Computed values

When the gadolinium copper oxide GdCu₂O₄ (I4₁/a, tetragonal) is calculated with PBEsol, the density of states within about 0.4 eV of the Fermi level is 0.398 states/eV per atom, the spin polarisation near the Fermi level is 21.74 % and the largest spin moment on one atom is 6.899 μB. When O replacing C (OC) in niobium zinc aluminum carbide Nb₄ZnAlC₂ (P-6m2, hexagonal) (1 in every 8 substituted) is calculated with r2SCAN, the density of states within about 0.4 eV of the Fermi level is 0.461 states/eV per atom. When Ag replacing Pd (AgPd) (site 4 of 7) in Pt₅Pd₇ intermetallic (Cm, monoclinic) (1 in every 21 substituted) is calculated with PBEsol, the density of states within about 0.4 eV of the Fermi level is 1.563 states/eV per atom. When a neutral vacant Ge site (VGe) in titanium iridium germanide Ti₆IrGe₂ (P-62m, hexagonal) (27 atoms per supercell) is calculated with r2SCAN+SOC, the density of states within about 0.4 eV of the Fermi level is 1.088 states/eV per atom. We ran HSE06 on a neutral vacant Ge site (VGe) (4-fold site) in barium platinum nickel germanide Ba₂Pt₄NiGe₃ (P-4m2, tetragonal) (30 atoms per supercell) and found that its density of states within about 0.4 eV of the Fermi level is 0.450 states/eV per atom. We ran HSE06 on TiZr₄In intermetallic (P2/m, monoclinic) and found that its density of states within about 0.4 eV of the Fermi level is 0.926 states/eV per atom. When WNbSi₂P₂ (P4mm, tetragonal) is calculated with HSE06, the density of states within about 0.4 eV of the Fermi level is 0.226 states/eV per atom. When a neutral F interstitial in Ba3Nb2TiO9 (P-3m1) (30-atom cell) is calculated with r2SCAN, the density of states within about 0.4 eV of the Fermi level is 0.214 states/eV per atom. We ran LDA on a neutral Ba vacancy in Ba2Ag3Al4Sn (P-4m2) (30-atom cell) and found that its density of states within about 0.4 eV of the Fermi level is 0.550 states/eV per atom. We ran HSE03 on VCo3 (Pm-3m) and found that its density of states within about 0.4 eV of the Fermi level is 0.408 states/eV per atom. When Sr₅InGa₅ intermetallic (P-6m2, hexagonal) is calculated with r2SCAN, the density of states within about 0.4 eV of the Fermi level is 0.509 states/eV per atom. When a neutral S antisite on the Se site (SSe) (site 1 of 3) in ordered Sc₂S₀.₅Se₂.₅ (C2/m, monoclinic) (30 atoms per supercell) is calculated with MS0, the density of states within about 0.4 eV of the Fermi level is 0.079 states/eV per atom. When a neutral interstitial O atom (Oᵢ) in Sr₂Au₆Zn₃ intermetallic (R-3c, rhombohedral) (44 atoms per supercell) is calculated with vdW-DF2, the density of states within about 0.4 eV of the Fermi level is 0.324 states/eV per atom. When La₆Sb₃As₂Te (C2/m, monoclinic) is calculated with TM, the density of states within about 0.4 eV of the Fermi level is 0.258 states/eV per atom. We ran r2SCAN on a neutral Si antisite on the Pt site (SiPt) in platinum gallium silicide Pt₄GaSi (P4/mmm, tetragonal) (24 atoms per supercell) and found that its density of states within about 0.4 eV of the Fermi level is 0.334 states/eV per atom. We ran HSE06 on Au4GaSnSb2 (I4/mmm) and found that its density of states within about 0.4 eV of the Fermi level is 0.393 states/eV per atom. We ran r2SCAN+rVV10 on the ruthenium platinum nickel silicide RuPt₄NiSi₄ (Pm, monoclinic) and found that its density of states within about 0.4 eV of the Fermi level is 0.403 states/eV per atom. When a neutral vacant Bi site (VBi) in uranium bismuth telluride UBiTe (P4/nmm, tetragonal) (24 atoms per supercell) is calculated with PBEsol, the density of states within about 0.4 eV of the Fermi level is 2.311 states/eV per atom, the spin polarisation near the Fermi level is 87.83 %, the net spin moment of the cell is 21.35 μB and the largest spin moment on one atom is 2.385 μB. When Ag substituting for Ru in CaRuGa2 (R-3m) (1 in 8) is calculated with HSE06, the density of states within about 0.4 eV of the Fermi level is 0.347 states/eV per atom. We ran WC on Co₅Ni₂Al₇ intermetallic (C2/m, monoclinic) and found that its density of states within about 0.4 eV of the Fermi level is 0.555 states/eV per atom, its spin polarisation near the Fermi level is 5.46 % and its largest spin moment on one atom is 0.338 μB. We ran optB86b-vdW on CrMnRh₆ intermetallic (P4/mmm, tetragonal) and found that its density of states within about 0.4 eV of the Fermi level is 1.004 states/eV per atom, its spin polarisation near the Fermi level is 30.48 % and its largest spin moment on one atom is 2.881 μB. We ran LAK on a neutral vacant Ta site (VTa) in TaPd₆Al intermetallic (P4/mmm, tetragonal) (32 atoms per supercell) and found that its density of states within about 0.4 eV of the Fermi level is 0.527 states/eV per atom. We ran r2SCAN+SOC on IrCo2Cu2Al5 (C2/m) and found that its density of states within about 0.4 eV of the Fermi level is 0.457 states/eV per atom. We ran r2SCAN+rVV10 on Co substituting for Si (4-fold site) in Pt2Si3 (P63/mmc) (1 in 18) and found that its density of states within about 0.4 eV of the Fermi level is 0.331 states/eV per atom.